Calculations on the (013) surface plane of orthorhombic dimanganese boride in Fddd with RPBE (remark: on (013), next to Mn) yield a RPBE energy barrier for N₂ dissociation from the molecularly adsorbed state of 0.71 eV, an Ea(N₂(g) dissociative adsorption, RPBE) of 0.33 eV, a dissociative chemisorption energy of N₂ with fragments on neighbouring sites at the RPBE level of -0.79 eV and a DFT-RPBE transition state energy for dissociative chemisorption of N₂ of 0.33 eV.

With r2SCAN+rVV10, we obtain for the (001) surface plane of KBi₂OS₂Cl in P4/nmm an E_vac − E_VBM of 5.24 eV.

Calculations on the (118) surface plane of TaNi₄Be in I4/mmm (spin-restricted) with r2SCAN meta-GGA yield an E_surf of 2.64 J/m^2.

Calculations on Ba4CoTa2NbO12 in R-3m with r2SCAN meta-GGA yield a volume of 13.7 Å^3/atom.

Calculations on the (100) surface of Li2BeGeSe4 in I-4 (against: water) with r2SCAN+rVV10 (remark: a learned potential puts a cut that couldn't be used 0.05 J/m² lower) yield an ionization energy (IE) calculated with a semilocal XC functional of 6.44 eV and a semilocal electron affinity χ = E_vac − EC of 4.18 eV.

With r2SCAN meta-GGA, we obtain for the (120) surface plane of CsGaOF₂ in Pbcm an E_surf of 0.21 J/m^2.

Calculations on KNi₂O₄ in R3̄m with r2SCAN+U yield a largest atomic magnetic moment of 1.65 μB, a net magnetization of 0.00 T and an energy advantage of parallel spin alignment over the best alternative arrangement of -2.1 meV per magnetic atom.

With r2SCAN meta-GGA, we obtain for the (100) surface plane of NbFeSn in F4̄3m an E_vac − EF of 3.65 eV.

Calculations on YAg₈Al₄ in I4/mmm with r2SCAN meta-GGA yield a ΔHf of -0.21 eV atom⁻¹.

Calculations on TaNiPd₄Au₄ in Cmmm with r2SCAN meta-GGA yield a magnetic moment per atom of 0.00 μ_B/atom.

Calculations on W4CoB4 in C2/m with r2SCAN meta-GGA yield a ΔHf of -0.41 eV atom⁻¹.

Calculations on Mn3V3O8 in P-1 with r2SCAN meta-GGA yield an incompressibility of 172 GPa.

With r2SCAN meta-GGA, we obtain for CaEr4Sb4Te in I4/mmm (remark: 4f moments left out) a magnetic moment per atom of 0.00 μ_B/atom.

Calculations on the (110) surface of Mg2RhCuSb2 in I-42d with r2SCAN meta-GGA (remark: on (110), nearest to Rh) yield an Ea(H₂(g) dissociative adsorption, r2SCAN) of 0.04 eV.

Calculations on the (001) surface of HfTe3 in P21/m with RPBE yield an oxygen adsorption energy calculated with the RPBE functional of 1.31 eV.

Calculations on Li4Mg24Zn8Hf3O40 in P1 with G0W0 from r2SCAN, before the exciton yield a theoretical Eg (G0W0, no excitonic correction) of 5.73 eV.

Calculations on Re₆RuCN₂ in P6̄m2 with r2SCAN meta-GGA yield a D_calc of 17.89 g/cc, a cohesive energy (E_coh) of 6.92 eV atom⁻¹ and a Fermi-level density of states of 0.33 per eV per atom.

Calculations on NaNd2FeO6 in Cm with r2SCAN+U yield a ΔHf of -2.35 eV atom⁻¹.

Calculations on TiGaSb in P4/nmm with r2SCAN meta-GGA (remark: the magnetic order is undecided) yield a largest atomic magnetic moment of 0.36 μB, a net magnetization of 0.10 T, an absolute DOS spin polarization at EF of 1 % and an energy advantage of parallel spin alignment over the best alternative arrangement of 3 meV per magnetic atom.

With r2SCAN meta-GGA, we obtain for Fe₁₃Ir₃ in P4/mmm a D_calc of 10.85 g/cc, a decomposition energy ΔEd (compound minus competing phases) of -3 meV/atom, a cohesive energy (E_coh) of 5.26 eV atom⁻¹ and a Fermi-level density of states of 0.42 per eV per atom.

Calculations on Ni₃Ga₂Ge in P6/mmm with r2SCAN meta-GGA yield a magnetic moment per atom of 0.00 μ_B/atom.

With r2SCAN+rVV10, we obtain for ordered ZnBe₂Se₀.₅S₂.₅ in Cm a magnetic moment per atom of 0.00 μ_B/atom.

Calculations on SrInGe₄N₇ in P31c (spin-restricted) with r2SCAN meta-GGA yield a volume of 12.7 Å^3/atom.

With r2SCAN+rVV10, we obtain for RuVO₂F₆ in P1 a largest atomic magnetic moment of 1.44 μB, a net magnetization of 0.00 T and an energy advantage of parallel spin alignment over the best alternative arrangement of -27 meV per magnetic atom.